Simulation summary

Task: estimate the r2SCAN with HSE06's shift result for glassy Ge15Si22Te24Se39 (remark: a learned potential made the glass; this method failed a lab check: Tauc gap, between like materials).
Answer: calculated E_Tauc 1.39 eV

Q: What does r²SCAN give for glassy 38.5ZnO·37.3MgO·18In2O3·6.2Ga2O3 (remark: a learned potential made the glass)?
A: The static dielectric constant is 12.5.